Simulation summary

Compound  Space group  Case  Theory  Remark  Result
α-cristobalite SiO2(101) surface with 4.9 single silanol groups per nm²  -  O atom (in C6H20GeHfN3O3; bonded to Ge and Hf; accepting an H bond from O) of the adsorbed product of the step Ge-O-H* + Hf(NMe2)4 → Ge-O-Hf(NMe2)3* + HNMe2 (earlier: GeCl4 binds at O-H and loses Cl as HCl, then H2O replaces the grafted group's Cl with OH, releasing HCl (three times)), adsorption density 0.61 nm⁻²  r2SCAN ΔSCF on r2SCAN+rVV10 geometries  not checked against measurements; the product may have lower forms  O 1s BE shift from O with 2 bonded H neighbors in H2O vapor -3.60 eV; O 1s BE shift, initial-state part (reference: O bonded to 2 H in gas-phase H2O) -0.08 eV; screening contribution to the O 1s binding energy shift with respect to O bound to 2 H atoms in gaseous H2O -3.52 eV
the aqueous cleavage of the B-O bond of BF2-OSi(OH)3 (a cluster model of borosilicate glass) by HF2⁻  -  3 further explicit waters, etchant at 1 mol/L, associative path  LC-ωPBE-D3(BJ)/SMD//B3LYP-D4  this method missed its lab check; no saddle was found, so a constrained structure stands in for it  ΔG at 25 °C from the separated reactants to the first transition state (B–F bond formation with hydrogen transfer) 10.6 kJ/mol; ΔG‡ of TS2 (B–O scission with 2 H transfers, 25 °C) measured from the separated reactants 49.3 kJ/mol
Zr2PbC  P63/mmc  r2SCAN structure  DFT-PBEsol  -  mean Fermi velocity vF 6.41 ×10⁵ m/s
gas-phase ligand exchange MoH2Cp2 + Al(CH3)3 → MoH(CH3)Cp2 + AlH(CH3)2  -  -  transition-state theory with Eckart tunneling on PW6B95-D3(BJ)//ωB97X-D3(BJ)  not checked against measurements  log10 of the bimolecular rate constant in cm³/(molecule·s) at 100 °C (high-pressure limit) -33.8; log10 of the bimolecular rate constant in cm³/(molecule·s) at 200 °C (high-pressure limit) -29.9; log10 of the bimolecular rate constant in cm³/(molecule·s) at 300 °C (high-pressure limit) -27.4; log10 of the bimolecular rate constant in cm³/(molecule·s) at 400 °C (high-pressure limit) -25.6
B2 ScRu  Pm-3m  -  RPBE  not checked against measurements  square of the Drude plasma energy, (ħω_p)² 51.6 eV²
initially bare α-Al2O3(0001), after adsorbing 2.9 HCl per nm²  -  1.37 nm² cell  r2SCAN+rVV10  from a provisional projection  mean ICOHP of the intact O–Al back bonds before modification, for surface O bonded to 1 H of the added atoms -5.83 eV; back-bond strength as mean ICOHP after modification, intact O–Al bonds of surface O bonded to 1 added H -4.02 eV
amorphous In-Ga-Zn-O (In:Ga:Zn = 1:1:2)  -  O atom (of a hydroxyl; neighbours Ga at 1.85 Å (which has 4 O), In at 2.36 Å (4 O), In at 2.44 Å (5 O); H at 0.984 Å; 0.98 Å from the defect) at interstitial H (charge -1; as a hydroxyl; nearest metals Ga at 2.4 Å, In at 2.7 Å, In at 2.8 Å, Zn at 3.0 Å and In at 3.0 Å)  DFT-r2SCAN  such values missed their lab check; a learned potential made the glass; it may ionize in a larger cell; metals trap two of the electrons, and in HSE06 such forms are almost never as stable as charge +1; includes a lasting rearrangement of the glass  electric quadrupole coupling constant C_Q of the O-17 nucleus -5.53 MHz; EFG asymmetry parameter η 0.55
3C-silicon carbide  -  B_{C}–P_{Si} pair, lowest-energy configuration for each charge state  DFT-HSE06  not checked against measurements  (0/1+) charge transition level above the VBM 0.19 eV; dε(+1/0)/dP, referenced to the VBM 1 meV/GPa; pressure coefficient of the energy separation from the (+1/0) level up to the CBM -4 meV/GPa